Simulation summary

r2SCAN shifted to the HSE06 gap gives Cs2K4Zn2O5 (space group C2/m) a direct absorption edge (α = 1 μm⁻¹) of 3.21 eV, a computed absorption onset relative to the band gap of 0.06 eV, a direct absorption edge (α = 10 μm⁻¹) of 4.77 eV, a direct absorption coefficient at 589 nm of 0.00 per μm and an ideal solar cell efficiency for a 0.5 μm thick absorber with direct absorption only of 2.6 %.

r2SCAN shifted to the HSE06 gap gives CsTl(SO4)2 (space group P-3) a direct absorption edge (α = 1 μm⁻¹) of 4.53 eV, a computed absorption onset relative to the band gap of 0.21 eV, a direct absorption edge (α = 10 μm⁻¹) of 4.74 eV, a direct absorption coefficient at 589 nm of 0.00 per μm and an ideal solar cell efficiency for a 0.5 μm thick absorber with direct absorption only of 0.0 %.

r2SCAN+rVV10 shifted to the HSE06 gap predicts that Cs₃KAu₆S₅ (space group P31m) has a direct absorption edge (α = 1 μm⁻¹) of 3.42 eV, a computed absorption onset relative to the band gap of 0.37 eV, a direct absorption edge (α = 10 μm⁻¹) of 3.97 eV, a direct absorption coefficient at 589 nm of 0.00 per μm and an ideal solar cell efficiency for a 0.5 μm thick absorber with direct absorption only of 2.1 %.

r2SCAN shifted to the HSE06 gap gives Li₂SrP₂O₇ (space group R32) a direct absorption edge (α = 1 μm⁻¹) of 7.55 eV, a computed absorption onset relative to the band gap of 0.73 eV, a direct absorption edge (α = 10 μm⁻¹) of 8.68 eV, a direct absorption coefficient at 589 nm of 0.00 per μm and an ideal solar cell efficiency for a 0.5 μm thick absorber with direct absorption only of 0.0 %.

r2SCAN shifted to the HSE06 gap gives Cs₃Sc(AsO₄)₂ (space group P3̄m1) a direct absorption edge (α = 1 μm⁻¹) of 6.43 eV, a computed absorption onset relative to the band gap of 0.58 eV, a direct absorption edge (α = 10 μm⁻¹) of 6.83 eV, a direct absorption coefficient at 589 nm of 0.00 per μm and an ideal solar cell efficiency for a 0.5 μm thick absorber with direct absorption only of 0.0 %.

r2SCAN shifted to the HSE06 gap gives RbNbO(SO₄)₂ (space group Pnma) a direct absorption edge (α = 1 μm⁻¹) of 4.77 eV, a computed absorption onset relative to the band gap of 0.14 eV, a direct absorption edge (α = 10 μm⁻¹) of 5.18 eV, a direct absorption coefficient at 589 nm of 0.00 per μm and an ideal solar cell efficiency for a 0.5 μm thick absorber with direct absorption only of 0.0 %.

r2SCAN+rVV10 shifted to the HSE06 gap predicts that sodium amidoborane (space group Pbca) has a direct absorption edge (α = 1 μm⁻¹) of 6.09 eV, a computed absorption onset relative to the band gap of 0.54 eV, a direct absorption edge (α = 10 μm⁻¹) of 7.03 eV, a direct absorption coefficient at 589 nm of 0.00 per μm and an ideal solar cell efficiency for a 0.5 μm thick absorber with direct absorption only of 0.0 %.

r2SCAN shifted to the HSE06 gap + spin-orbit coupling predicts that Pa2O5 (space group C2/c) has a direct absorption edge (α = 1 μm⁻¹) of 4.96 eV, a computed absorption onset relative to the band gap of 0.85 eV, a direct absorption edge (α = 10 μm⁻¹) of 5.48 eV, a direct absorption coefficient at 589 nm of 0.00 per μm and an ideal solar cell efficiency for a 0.5 μm thick absorber with direct absorption only of 0.0 %.

r2SCAN shifted to the HSE06 gap gives Na₂BeS₂ (space group Ibam) a direct absorption edge (α = 1 μm⁻¹) of 4.83 eV, a computed absorption onset relative to the band gap of 0.20 eV, a direct absorption edge (α = 10 μm⁻¹) of 5.30 eV, a direct absorption coefficient at 589 nm of 0.00 per μm and an ideal solar cell efficiency for a 0.5 μm thick absorber with direct absorption only of 0.0 %.

r2SCAN+rVV10 shifted to the HSE06 gap predicts that CsMgScS₃ (space group Cmcm) has a direct absorption edge (α = 1 μm⁻¹) of 3.54 eV, a computed absorption onset relative to the band gap of 0.24 eV, a direct absorption edge (α = 10 μm⁻¹) of 3.72 eV, a direct absorption coefficient at 589 nm of 0.00 per μm and an ideal solar cell efficiency for a 0.5 μm thick absorber with direct absorption only of 1.0 %.

r2SCAN+rVV10 shifted to the HSE06 gap gives FrSbCl₄ (space group C2/m) a direct absorption edge (α = 1 μm⁻¹) of 4.65 eV, a computed absorption onset relative to the band gap of 0.24 eV, a direct absorption edge (α = 10 μm⁻¹) of 4.67 eV, a direct absorption coefficient at 589 nm of 0.00 per μm and an ideal solar cell efficiency for a 0.5 μm thick absorber with direct absorption only of 0.0 %.

r2SCAN+rVV10 shifted to the HSE06 gap predicts that RbGeCl₂F (space group P2₁/m) has a direct absorption edge (α = 1 μm⁻¹) of 5.31 eV, a computed absorption onset relative to the band gap of 0.02 eV, a direct absorption edge (α = 10 μm⁻¹) of 5.46 eV, a direct absorption coefficient at 589 nm of 0.00 per μm and an ideal solar cell efficiency for a 0.5 μm thick absorber with direct absorption only of 0.0 %.

r2SCAN shifted to the HSE06 gap + spin-orbit coupling gives Na2ICl (space group R-3m) a direct absorption edge (α = 1 μm⁻¹) of 4.51 eV, a computed absorption onset relative to the band gap of 0.59 eV, a direct absorption edge (α = 10 μm⁻¹) of 6.13 eV, a direct absorption coefficient at 589 nm of 0.00 per μm and an ideal solar cell efficiency for a 0.5 μm thick absorber with direct absorption only of 0.0 %.

r2SCAN shifted to the HSE06 gap predicts that NaBaIrF₆ (space group P312) has a direct absorption edge (α = 1 μm⁻¹) of 4.79 eV, a computed absorption onset relative to the band gap of 0.06 eV, a direct absorption edge (α = 10 μm⁻¹) of 7.55 eV, a direct absorption coefficient at 589 nm of 0.00 per μm and an ideal solar cell efficiency for a 0.5 μm thick absorber with direct absorption only of 0.0 %.

r2SCAN shifted to the HSE06 gap + spin-orbit coupling predicts that BiSbCl₆ (space group P1) has a direct absorption edge (α = 1 μm⁻¹) of 2.99 eV, a computed absorption onset relative to the band gap of 0.31 eV, a direct absorption edge (α = 10 μm⁻¹) of 3.34 eV, a direct absorption coefficient at 589 nm of 0.00 per μm and an ideal solar cell efficiency for a 0.5 μm thick absorber with direct absorption only of 5.0 %.

r2SCAN+rVV10 shifted to the HSE06 gap gives C₂H₉B₃Cl₂N₄ (space group P1̄) a direct absorption edge (α = 1 μm⁻¹) of 5.53 eV, a computed absorption onset relative to the band gap of 0.11 eV, a direct absorption edge (α = 10 μm⁻¹) of 6.29 eV, a direct absorption coefficient at 589 nm of 0.00 per μm and an ideal solar cell efficiency for a 0.5 μm thick absorber with direct absorption only of 0.0 %.

r2SCAN+rVV10 shifted to the HSE06 gap gives Cd₃PCl₃ (space group P3̄m1) a direct absorption edge (α = 1 μm⁻¹) of 3.17 eV, a computed absorption onset relative to the band gap of 0.25 eV, a direct absorption edge (α = 10 μm⁻¹) of 4.22 eV, a direct absorption coefficient at 589 nm of 0.00 per μm and an ideal solar cell efficiency for a 0.5 μm thick absorber with direct absorption only of 2.8 %.

r2SCAN+U shifted to the HSE06 gap gives kukharenkoite Ba₂Ce(CO₃)₃F a direct absorption edge (α = 1 μm⁻¹) of 6.71 eV, a computed absorption onset relative to the band gap of 1.96 eV, a direct absorption edge (α = 10 μm⁻¹) of 8.45 eV, a direct absorption coefficient at 589 nm of 0.00 per μm and an ideal solar cell efficiency for a 0.5 μm thick absorber with direct absorption only of 0.0 %.

r2SCAN shifted to the HSE06 gap predicts that Cs₂ScF₅ (space group P4/mmm) has a direct absorption edge (α = 1 μm⁻¹) of 8.59 eV, a computed absorption onset relative to the band gap of 0.30 eV, a direct absorption edge (α = 10 μm⁻¹) of 8.83 eV, a direct absorption coefficient at 589 nm of 0.00 per μm and an ideal solar cell efficiency for a 0.5 μm thick absorber with direct absorption only of 0.0 %.

r2SCAN shifted to the HSE06 gap predicts that Pr₂SiO₄(CN₂) (space group P1̄) (remark: 4f levels left out) has a direct absorption edge (α = 1 μm⁻¹) of 5.14 eV, a computed absorption onset relative to the band gap of 0.04 eV, a direct absorption edge (α = 10 μm⁻¹) of 5.44 eV, a direct absorption coefficient at 589 nm of 0.00 per μm and an ideal solar cell efficiency for a 0.5 μm thick absorber with direct absorption only of 0.0 %.

r2SCAN+rVV10 shifted to the HSE06 gap gives C₁₄H₉F₅N₂O₂ (space group P2₁) a direct absorption edge (α = 1 μm⁻¹) of 4.87 eV, a computed absorption onset relative to the band gap of 0.00 eV, a direct absorption edge (α = 10 μm⁻¹) of 4.96 eV, a direct absorption coefficient at 589 nm of 0.00 per μm and an ideal solar cell efficiency for a 0.5 μm thick absorber with direct absorption only of 0.0 %.

r2SCAN shifted to the HSE06 gap predicts that zirconia (space group Pnma) has a direct absorption edge (α = 1 μm⁻¹) of 5.81 eV, a computed absorption onset relative to the band gap of 0.29 eV, a direct absorption edge (α = 10 μm⁻¹) of 6.11 eV, a direct absorption coefficient at 589 nm of 0.00 per μm and an ideal solar cell efficiency for a 0.5 μm thick absorber with direct absorption only of 0.0 %.

r2SCAN+U shifted to the HSE06 gap gives Li₆NiCo(CO₃)₂(PO₄)₂ (space group Pm) a direct absorption edge (α = 1 μm⁻¹) of 5.75 eV, a computed absorption onset relative to the band gap of 0.86 eV, a direct absorption edge (α = 10 μm⁻¹) of 6.06 eV, a direct absorption coefficient at 589 nm of 0.00 per μm and an ideal solar cell efficiency for a 0.5 μm thick absorber with direct absorption only of 0.0 %.

r2SCAN+U shifted to the HSE06 gap gives K₂UI₂Br₄ (space group C2/m) a direct absorption edge (α = 1 μm⁻¹) of 2.90 eV, a computed absorption onset relative to the band gap of 0.07 eV, a direct absorption edge (α = 10 μm⁻¹) of 4.58 eV, a direct absorption coefficient at 589 nm of 0.00 per μm and an ideal solar cell efficiency for a 0.5 μm thick absorber with direct absorption only of 3.1 %.